Computed values

When a rutile cell of 16 TiO$_{2}$ formula units with substitution of 1 V for Ti and 1 N for O (most stable configuration found, cell and ions fully relaxed, Cm symmetry) is calculated with r2SCAN+rVV10 (remark: not checked against measurements), the effective coordination number of V is 4.3, the largest displacement of V from its ideal site is 0.24 Å, the largest displacement of O from its ideal site is 0.07 Å and the largest displacement of N from its ideal site is 0.09 Å.